First-principles data

Calculations on cadmium replacing copper (Cd_Cu) in rhombohedral perovskite LaCuO3 (25% Cd doping) with r2SCAN+SOC yield a density of states within about 0.4 eV of the Fermi energy of 0.261 states/eV per atom. Calculations on CuInTe2 (space group Pmn2_1, no. 31) with GGA-PBEsol yield a density of states within about 0.4 eV of the Fermi energy of 0.132 states/eV per atom. With GGA-PBEsol, we obtain for NiCu (space group R-3m) an atomic volume of 10.8 Å³/atom. Calculations on a (100) slab of tetragonal CsSrCl3 (3.9 Å slab) with PBEsol+D4+SOC yield an IP of 6.35 eV. With GGA-PBEsol, we obtain for In4HgSe3 (space group Pmn21) a bulk modulus of 34 GPa. With GGA-PBEsol, we obtain for a (100) slab of In2AlAs2Sb (space group I-4m2, no. 119) (6.5 Å slab) (remark: doubtful) a workfunction of 4.69 eV. Calculations on sulfur replacing oxygen (S_O) in Sr2MgRhO6 (space group R-3, no. 148) (site fraction 1/18) with OFR2 (remark: not the ground state) yield a density of states within about 0.4 eV of the Fermi energy of 0.436 states/eV per atom, a spin polarisation in the vicinity of the Fermi level of -11.35 %, a cell spin magnetic moment of 8.705 μB and a largest atomic spin magnetic moment of 1.305 μB. Calculations on ordered Zr0.6Ti0.4S2 (space group C2/m, no. 12) with MS1 (remark: doubtful: it includes the strain energy of another functional's geometry) yield a formation energy of -1.53 eV atom⁻¹. With BEEF-vdW, we obtain for Sc10Sb5As3Se2 (space group Pm, no. 6) a density of states within about 0.4 eV of the Fermi energy of 0.334 states/eV per atom. With WC, we obtain for Ti2TaSiGe5 (space group C2) a computed band gap of 0.00 eV. Calculations on a (010) slab of ordered Mg0.5Cd0.25Zn0.25Se (space group Cm, no. 8) (8.3 Å slab) with HSE yield an avg. NN distance rNN of 2.490 Å, a slab thickness d between the centres of the outermost atoms of 6.973 Å and a closest atom–atom distance of 2.383 Å. Calculations on a (110) slab of V2AuS4 (space group Imm2, no. 44) (6.1 Å slab) with HSE12s (remark: doubtful: it includes the strain energy of another functional's geometry) yield a surface formation energy of 0.80 J m⁻². Calculations on YTi2Ni9 (space group R-3m, no. 166) with GGA-PBEsol yield an atomic volume of 12.5 Å³/atom. With HSE, we obtain for a (11-20) slab of SrAu2AgZn2 (space group P-3m1, no. 164) (4.5 Å slab) (remark: doubtful) a density of states within about 0.2 eV of the Fermi energy of 0.308 states/eV per atom. With HSE, we obtain for P substituting for As (site 3 of 3) in Ca2NbNi3As4 (space group C222) (1 in 12) a density of states within about 0.4 eV of the Fermi energy of 0.347 states/eV per atom. Calculations on La2ZnIn (space group P4/mmm, no. 123) with r²SCAN yield a formation energy of -0.49 eV atom⁻¹. Calculations on a neutral vacancy on the gallium sublattice (V_Ga) (12-fold site) in Rh2Ga5 (space group P-1, no. 2) (28-atom supercell) with r2SCAN+SOC yield a density of states within about 0.4 eV of the Fermi energy of 0.238 states/eV per atom. With r2SCAN+SOC, we obtain for a neutral Al vacancy (8-fold site) in PtCu2Al2 (space group P3m1) (30-atom cell) a density of states within about 0.4 eV of the Fermi energy of 0.334 states/eV per atom. With GGA-PBEsol, we obtain for neutral cadmium on the antimony site (Cd_Sb) in La2Cd2PSbO2 (space group P4mm, no. 99) (32-atom supercell, referenced to the pure elements) (remark: doubtful) an E_f of 1.53 eV. With HSE, we obtain for the (10-10) surface of Cs3ClBr2 (space group P-3m1) (17.4 Å film) an avg. NN distance rNN of 3.487 Å, a slab thickness d between the centres of the outermost atoms of 17.17 Å and a closest atom–atom distance of 3.286 Å. Calculations on Sn substituting for Bi in Ba2Bi2O2Se3 (space group C2/m) (1 in 6) with HSE (remark: doubtful: a hybrid seldom loses a moment, so this one has probably kept a false state from its start) yield a computed largest energy gap near the Fermi level of 1.198 eV, a computed energy gap between occupied and unoccupied states of 0.000 eV, a cell spin magnetic moment of 0.000 μB and a largest atomic spin magnetic moment of 0.000 μB. Calculations on RuIr2Co2 (space group P-3m1, no. 164) with GGA-PBEsol yield a net magnetic moment μ of 0.65 μ_B/atom. Calculations on Mo3CAs (space group Cmcm, no. 63) with TM yield a density of states within about 0.4 eV of the Fermi energy of 0.730 states/eV per atom. Calculations on a (010) slab of RbAgHgSe2 (space group C2/m, no. 12) (4.4 Å slab) with HSE yield an IP of 5.57 eV. With r2SCAN+rVV10, we obtain for a neutral Sr vacancy in SrCaMgPAs (space group Cmc21) (60-atom cell) a computed largest energy gap near the Fermi level of 1.510 eV and a computed energy gap between occupied and unoccupied states of 0.000 eV. With HSE, we obtain for the (100) surface of InAlSe2 (space group I4/mcm) (8.1 Å film) a computed band gap of 0.00 eV. Calculations on a neutral vacancy on the nitrogen sublattice (V_N) in Hf4BN3 (space group Pm-3m, no. 221) (32-atom supercell) with LDA+SOC yield a density of states within about 0.4 eV of the Fermi energy of 0.277 states/eV per atom. Calculations on a sheet of Hf2ZrTiS8 (space group Pm) (2 layers) with r2SCAN+D3(BJ) yield a cleavage energy of 0.37 J m⁻². With HISS, we obtain for the (100) surface of Nb3Ru4Cu (space group I4/mmm) (8.8 Å film) a workfunction of 4.67 eV. Calculations on the (11-20) surface of MgZnS2 (space group P3m1) (3.9 Å film) with HSE12 yield an EA of 2.66 eV. With HSE12, we obtain for a (110) slab of CoPt2Ge4 (space group C2/m, no. 12) (9.5 Å slab) (remark: doubtful: it includes the strain energy of another functional's geometry) a surface formation energy of 1.23 J m⁻². Calculations on a neutral Cu-on-Sn antisite in MgCu9Sn2 (space group C2/m) (36-atom cell, from the pure elements) with HSE (remark: doubtful: it includes the strain energy of another functional's geometry) yield an E_f of 0.26 eV.